| Formula | Space group | Functional | Result |
|---|---|---|---|
| strontium aluminum fluoride (SrAlF6) | Fm-3m | PBEsol+D3(BJ) | density of states N(E) averaged over approximately E_F ± 0.2 eV 1.619 states/eV per atom |
| indium bismuth selenide (In2BiSe) | R-3m | r2SCAN | density of states N(E) averaged over approximately E_F ± 0.2 eV 0.371 states/eV per atom; ⟨v_F⟩ 9.063 10⁵ m/s |